Calculated properties

TaMo5Pt2 [P-4m2] by PET-OMat-S (machine-learned potential) (remark: without LO-TO splitting) -> maximum zone-center phonon frequency (no LO-TO splitting) 268 1/cm
TiNbGa2As2 [P4mm] by SevenNet-0 (machine-learned potential) (remark: without LO-TO splitting) -> maximum zone-center phonon frequency (no LO-TO splitting) 282 1/cm